Q: What does r2SCAN + Boltzmann transport with a constant mean free path give for orthorhombic La$_3$Pd$_4$Si$_4$ (Immm) (structure optimized with r2SCAN, axes chosen so that c > b > a) (remark: not checked against measurements)?
A: The orbital MR (B ⊥ I, Bλ = 100 T nm, three-axis average) is 2.6 %, the orbital MR (B ⊥ I, Bλ = 1000 T nm, three-axis average) is 67 %, the longitudinal orbital MR (three-axis average, field × mean free path = 100 T nm) is 0.94 % and the longitudinal orbital MR (three-axis average, field × mean free path = 1000 T nm) is 17 %.

Q: What does transition-state theory with Eckart tunneling on r2SCAN-D4//ωB97X-D3(BJ) give for the homogeneous gas-phase protolytic reaction between TiF$_4$ and HCl producing TiClF$_3$ and HF (remark: the same calculation in ωB97M-V missed its lab check on rates)?
A: The decadic logarithm of the reaction rate constant in cm³ per molecule per second at 100 °C in the high-pressure limit is -17.8, the decadic logarithm of the reaction rate constant in cm³ per molecule per second at 200 °C in the high-pressure limit is -16.7, the decadic logarithm of the reaction rate constant in cm³ per molecule per second at 300 °C in the high-pressure limit is -15.9 and the decadic logarithm of the reaction rate constant in cm³ per molecule per second at 400 °C in the high-pressure limit is -15.4.

Q: What does harmonic transition-state theory on optB88-vdW//rev-vdW-DF2 give for the conversion of an adsorbed C6 ring into an adsorbed C6 chain on Ir(211) (chain-C6: a chain of bare carbon atoms, ring-C6: a ring of bare carbon atoms) (remark: the same calculation in rev-vdW-DF2 missed its lab check on barriers)?
A: The base-10 logarithm of the forward reaction rate constant in s⁻¹ at 200 °C is 4.1, the base-10 logarithm of the forward reaction rate constant in s⁻¹ at 300 °C is 5.7, the base-10 logarithm of the forward reaction rate constant in s⁻¹ at 400 °C is 6.8 and the log10(k$_{rev}$/s⁻¹) at 300 °C is -4.9.

Q: What does RPBE ΔSCF on r2SCAN+rVV10 geometries give for an N atom (bonded to N, and to Ti of the surface) of intact adsorbed N2 on bare (100) face of TiN (adsorption density 0.86 nm⁻²) (remark: not checked against measurements)?
A: The ΔBE(N 1s) relative to N-bonded N in N$_2$ gas, after adding the adsorbate-free surface work function Φ is -7.07 eV.

Task: estimate the ωB97M-V/SMD//B3LYP-D4 result for the second transition state of the Si-N bond-breaking wet-etch reaction between aqueous HF and Si(NH$_2$)F$_2$-NHSiH$_3$ (SiN_x cluster model) (3 further explicit waters, etchant at 1 mol/L, associative path; at this point: Si-O forms).
Answer: Wiberg bond index of the Si–N bond to the leaving group 0.76, intrinsic atomic orbital (IAO) charge on the Si center 1.95 e, net atomic charge of the leaving N from IAO population analysis -1.21 e and bond order (Wiberg) of the nascent Si–O bond 0.07

Q: What does ωB97M-V//ωB97X-D3(BJ) give for the gas-phase dissociation C5F12⁻ (much stretched) → CF3CF2CF2CF2CF2⁻ + F (parent molecule: perfluoropentane) (remark: not checked against measurements)?
A: The D(0 K) is 3.30 eV.

Task: estimate the LDA result for ZrO$_2$:Y (Pca2₁, 12.5% cation-site substitution, 3.12% of O sites vacant for charge balance) ((111)-oriented film, ε = 0% (biaxial), one Zr$_{28}$Y$_4$O$_{62}$ special quasirandom structure, monodomain, x1 along the long cell axis, x3 along P referenced to fluorite) (remark: not checked against measurements; a more distorted form of the stress-free polar phase is lower).
Answer: elastic stiffness coefficient c44 (Voigt notation) 66 GPa, elastic stiffness coefficient c55 (Voigt notation) 66 GPa and elastic stiffness coefficient c66 (Voigt notation) 99 GPa

Task: estimate the RPBE on r2SCAN geometries result for Si migration by the interstitial mechanism in Nb (Im-3m) (remark: not checked against measurements).
Answer: solution energy at the highest saddle point, relative to bulk Si 1.79 eV

Task: estimate the RPBE//r2SCAN+rVV10 result for the etch step *HfBr2 + HBr(g) → *HfBr2-Br + H (on 1 O) (HBr splitting its H-Br bond; once the site has reacted with 2 HBr) on clean amorphous HfO$_2$ surface (lateral cell area of 1.19 nm²) (remark: not checked against measurements; one patch of a glass that a learned potential made; other bonds change too; the product isn't quite the equation's).
Answer: reaction energy relative to the separated reactants -0.93 eV

Q: What does ωB97M-V//r2SCAN+rVV10 give for dicobalt hexacarbonyl tert-butylacetylene adsorbed on a free monolayer of MoS2, with one top S in 16 missing (associative (non-dissociative) adsorption at 0.72 nm⁻²) (remark: not checked against measurements)?
A: The ΔE$_{ads}$ (negative means binding) is -1.12 eV.

Task: estimate the rev-vdW-DF2 result for As in place of one Ni atom 1.7 Å below the Ni/Si-terminated NiSi(111) surface (axes b < a < c) (remark: this method missed its lab check on pure metals; metastable, as the impurity lies over 1 eV lower away from the site).
Answer: E$_f$(As_Ni) vs. AsH$_3$(g) − 3/2 H$_2$(g) and FM solid Ni 1.70 eV

Q: What does PBEsol give for halite-type AlN with indium replacing 16.7% of the host cations (unstressed, disorder represented by a single Al$_{40}$In$_8$N$_{48}$ quasirandom cell) (remark: the same calculation in r2SCAN+rVV10 missed its lab check)?
A: The energy relative to the wurtzite phase is 388.9 meV per formula unit.